Calculated properties

DFT-HSE06 predicts that an As vacancy near the interface of pseudomorphic In<sub>0.5</sub>Ga<sub>0.5</sub>P on GaAs(001) (7.7 Å into the GaAs from interface 1, at a site bonded to 4 Ga) (remark: one site in one model; the defect moves or rebonds away from this site; not converged with the cell's size; this method missed its lab check; includes rebonding) has a mass-weighted distortion ΔQ (-1/-3) of 21.5 amu^½ Å.
DFT-r2SCAN gives the P-F pair (P<sub>N</sub>–F<sub>i</sub>) in wurtzite GaN (net spin 0 μB at charge +3 and 1 μB at charge +2, in a metastable form at charge +3) (remark: it has rearranged away from the named sites; one charge is never the lowest (negative U); one charge would lose its carrier to a band) a total mass-weighted distortion ΔQ (+3/+2) of 2.36 amu^½ Å and a maximum atomic displacement between charge states +3 and +2 of 0.14 Å.
DD-r2SCAN gives C on O's site next to La on Hf's site in monoclinic HfO2 (P21/c) (on the O site with 4 Hf neighbours at a mean 2.20 Å, net spin 1 μB at charge -2 and 0 μB at charge -3, in a metastable form at charge -3) (remark: the pair isn't bound at some charges) a total mass-weighted distortion ΔQ (-2/-3) of 2.84 amu^½ Å and a maximum atomic displacement between charge states -2 and -3 of 0.11 Å.
HISS gives the W vacancy in 2H-WSe<sub>2</sub> (net spin 3 μB at charge -1 and 2 μB at charge -2) (remark: the spin is unsure; an unsure charge correction) a total mass-weighted distortion ΔQ (-1/-2) of 2.86 amu^½ Å and a maximum atomic displacement between charge states -1 and -2 of 0.17 Å.
DD-r2SCAN predicts that substitutional Pt on the Mg site in B1 MgO (net spin 1 μB at charge +1 and 2 μB at charge 0) has a total mass-weighted distortion ΔQ (+1/0) of 1.67 amu^½ Å and a maximum atomic displacement between charge states +1 and 0 of 0.17 Å.
DD-r2SCAN predicts that an interstitial N atom in Hf1 O4 Zr1 (Pc, no. 7) (net spin 1 μB at charge 0 and 0 μB at charge -1) has a total mass-weighted distortion ΔQ (0/-1) of 5.30 amu^½ Å and a maximum atomic displacement between charge states 0 and -1 of 0.66 Å.
DFT-HSE06 gives a Si vacancy defect near the (111) Si/Si<sub>3</sub>N<sub>4</sub> interface (3.7 Å into the Si from interface 1, at a site bonded to 4 Si) (remark: one site in one model; one charge is only metastable; the defect moves or rebonds away from this site; this method missed its lab check; includes rebonding) a mass-weighted distortion ΔQ (+2/0) of 7.8 amu^½ Å.
DFT-HSE06 predicts that H_i near the interfaces of the HfO<sub>2</sub>/SiO<sub>2</sub>/Si(110) stack (0.6 Å into the Si from interface 1, the upper (110) face of Si against SiO2, bonded to 1 Si at charge +1, bonded to 1 Si at charge -1) (remark: one site in one model; a metastable level; its depth differs with its charge; this method missed its lab check; includes rebonding) has a mass-weighted distortion ΔQ (0/-1) of 8.1 amu^½ Å.